{"compound": "rhombohedral In2Al5P6As", "space_group": "R3m, #160", "system": "+1.5% equibiaxial strain in (11-20)", "method": "DFT-r2SCAN", "remark": "doubtful", "electron effective mass [m_e]": 0.35}
{"compound": "cristobalite-type germanium(IV) oxide", "space_group": "P4_12_12, #92", "system": "ε_[110] = -2.4%, uniaxial", "method": "M11-L", "electron effective mass [m_e]": 0.46}
{"compound": "pyrite platinum dinitride", "method": "DFT-r2SCAN", "electron effective mass [m_e]": 0.57}
{"compound": "tetragonal ordered Ba0.8Ca0.2O", "space_group": "I4/m, #87", "method": "rSCAN", "remark": "doubtful", "electron effective mass [m_e]": 0.56}
{"compound": "InScZnO4", "space_group": "R3m", "system": "+2% biaxial strain in the (0001) plane", "method": "WC", "electron effective mass [m_e]": 0.25}
{"compound": "AlB4N5", "space_group": "I-4", "system": "-1.5% uniaxial strain along [001]", "method": "DFT-HSE06", "remark": "doubtful", "electron effective mass [m_e]": 0.44}
{"compound": "HgMgSeTe", "space_group": "P-4m2", "method": "DFT-PBEsol", "electron effective mass [m_e]": 0.06}
{"compound": "monoclinic C2I4O2Pt2", "space_group": "C2/c, #15", "method": "optB88-vdW", "remark": "doubtful", "electron effective mass [m_e]": 1.93}
{"compound": "triclinic ordered RbSbTe0.5Se1.5", "space_group": "P1, #1", "method": "DFT-PBEsol", "electron effective mass [m_e]": 0.44}
{"compound": "monoclinic Si2H4O2SSe", "space_group": "Pc, #7", "system": "P = 3 GPa", "method": "GLLB-SC", "remark": "doubtful: the k-points may have missed a band edge, or a crossing of bands", "electron effective mass [m_e]": 1.11}
{"compound": "orpiment (arsenious sulfide)", "space_group": "P2_1/c, #14", "system": "ε_[001] = -2.4%, uniaxial", "method": "rev-vdW-DF2", "electron effective mass [m_e]": 0.95}
{"compound": "monoclinic CaSe2", "space_group": "C2/c, #15", "method": "TM", "remark": "doubtful", "electron effective mass [m_e]": 0.20}
{"compound": "C12H12S4", "space_group": "P21/c", "system": "at 2 GPa", "method": "DFT (LDA)", "electron effective mass [m_e]": 4.48}
{"compound": "ZnAl2SnN4", "space_group": "I-42m", "method": "optPBE-vdW", "electron effective mass [m_e]": 0.19}
{"compound": "monoclinic ordered Sn0.5Ge0.5S0.5Te0.5", "space_group": "Pm, #6", "system": "ε_[010] = -1.5%, uniaxial", "method": "TPSS", "electron effective mass [m_e]": 0.29}
{"compound": "α-cristobalite silicon(IV) oxide", "method": "DFT-HSE06", "electron effective mass [m_e]": 0.54, "measured": "SiO2 (amorphous): electron mass = 0.5 m_e (film, tunnelling effective mass, thermally grown thin oxide, Fowler-Nordheim tunnelling)"}
{"compound": "tetragonal Pb3Zn2S5", "space_group": "I4/mmm, #139", "method": "DFT-PBEsol", "electron effective mass [m_e]": 0.19}
{"compound": "monoclinic BeAs2", "space_group": "C2/c, #15", "system": "-1.6% equibiaxial strain in (001)", "method": "DFT-r2SCAN", "remark": "doubtful", "electron effective mass [m_e]": 0.40}
{"compound": "rhombohedral Li2AgAsI6", "space_group": "R-3, #148", "system": "P = 4 GPa", "method": "DFT-r2SCAN", "remark": "doubtful", "electron effective mass [m_e]": 0.43}
{"compound": "C5FeO5", "space_group": "C2/c", "system": "at 2 GPa", "method": "r2SCAN+rVV10", "electron effective mass [m_e]": 3.44}
{"compound": "rhombohedral AcCd2BiO6", "space_group": "R3, #146", "system": "-2.4% equibiaxial strain in (0001)", "method": "DFT-PBEsol", "electron effective mass [m_e]": 0.26}
{"compound": "monoclinic C12H9NOS2", "space_group": "P2_1/c, #14", "system": "P = 2 GPa", "method": "HSE06+D3(BJ)", "electron effective mass [m_e]": 3.55}
{"compound": "orthorhombic PbZn2O3", "space_group": "Immm, #71", "system": "P = 2.5 GPa", "method": "AM05", "electron effective mass [m_e]": 0.90}
{"compound": "tetragonal LiBiO2", "space_group": "P4/nmm, #129", "method": "rev-vdW-DF2", "electron effective mass [m_e]": 0.20}
{"compound": "monoclinic Ge2H12Al2N2", "space_group": "P2_1/c, #14", "method": "DFT-HSE06", "electron effective mass [m_e]": 0.85}
{"compound": "tetragonal SrO2 (strontium dioxide)", "space_group": "I4/mmm, #139", "system": "P = 12 GPa", "method": "DFT-PBEsol", "electron effective mass [m_e]": 0.55}
{"compound": "orthorhombic GeS", "space_group": "Pnma", "method": "r2SCAN+rVV10", "electron effective mass [m_e]": 0.29}
{"compound": "orthorhombic ordered RbO2I0.25Cl0.75", "space_group": "Imm2, #44", "method": "HLE16", "remark": "doubtful", "electron effective mass [m_e]": 1.11}
{"compound": "Sr2Ti2SnO8", "space_group": "C2/m", "method": "DFT-r2SCAN", "remark": "doubtful", "electron effective mass [m_e]": 2.46}
{"compound": "rhombohedral Y3AlO6", "space_group": "R3, #146", "system": "P = 12 GPa", "method": "DFT-PBEsol", "electron effective mass [m_e]": 0.64}
{"compound": "triclinic C6H6AlIO2", "space_group": "P-1, #2", "method": "r2SCAN+D3(BJ)", "remark": "doubtful: the cell isn't fully relaxed", "electron effective mass [m_e]": 4.36}
{"compound": "monoclinic CsLiTeBr4Cl2", "space_group": "C2, #5", "method": "DFT-PBEsol", "electron effective mass [m_e]": 1.47}